Simulation summary

formula, space group, method, mean atomic volume [A^3/atom]
WCrTi₂C₄, "R3̄m, rhombohedral", PET-OMat-S (machine-learned potential), 9.8